First-principles data

compound	symmetry	case	theory	remark	result
wurtzite GaN with Li on 12.5% of the cation sites and Nb on 12.5% of the cation sites	-	stress-free, one quasi-random Ga36Li6Nb6N48 cell	r2SCAN+rVV10	-	density 5.629 g/cm³
Hf₀.₅Zr₀.₅O₂:Lu (Pca2₁, 6.25% cation-site substitution, 1.56% of O sites vacant for charge balance)	-	(111)-oriented film at -2% biaxial strain, single Hf₁₅Zr₁₅Lu₂O₆₃ special quasirandom structure	r2SCAN+rVV10	-	density 8.493 g/cm³; effective polar phonon frequency 317 cm-1
P42/nmc-phase HfO₂ whose cation sites are 3.12% Sr and whose O sites are 1.56% vacant, the vacancies compensating the dopant	-	-3% biaxial strain relative to the polar phase's (001) plane, lowest-energy orientation for this phase, one Hf₃₁SrO₆₃ SQS cell	r2SCAN+rVV10	the tetragonal cell is distorted, and is tetragonal only on average	density 10.582 g/cm³; effective polar phonon frequency 270 cm-1
vacancy-compensated Be-doped wurtzite Al₀.₇₅Sc₀.₂₅N (Be on 6.25% of cation sites, vacancies on 2.08% of N sites)	-	zero stress, one Al₃₃Sc₁₂Be₃N₄₇ special quasirandom structure (SQS)	r2SCAN+rVV10	-	density 3.271 g/cm³; effective polar phonon frequency (perpendicular to c) 591 cm-1; effective polar phonon frequency (along c) 522 cm-1
Y+Ta co-substituted ZrO₂ with the tetragonal P42/nmc structure (cation-site fractions: 6.25% Y, 6.25% Ta)	-	0% biaxial strain relative to the polar phase's (001) plane, lowest-energy orientation for this phase, one Zr₂₈Y₂Ta₂O₆₄ SQS cell	r2SCAN+rVV10	-	density 6.282 g/cm³; effective polar phonon frequency 188 cm-1
cubic ruthenium aluminide	#221	tungsten atoms randomly occupying aluminum lattice sites, defect-to-lattice-site ratio 2.8:100, corresponding to 6% of the aluminum positions	DFT (PBEsol)	-	density 8.56 g/cm³; volume change from the perfect crystal with as many sites (uncertain by 0.5 points or more) 0.7 %
amorphous SiO₂ (densified)	-	based on 5 structures with 120 atoms each	r2SCAN+rVV10	the glass is a bond-switching model	density 2.55 g/cm³
tetragonal tungsten disilicide	#139	carbon atoms randomly occupying silicon lattice sites, defect-to-lattice-site ratio 12.2:100, corresponding to 18% of the silicon positions	DFT (PBEsol)	the lattice partly rebuilt itself on relaxing; a cell changed shape, which a film might not allow; some light atoms bonded to each other	density 9.97 g/cm³; volume change from the perfect crystal with as many sites (uncertain by 0.5 points or more) -2.6 %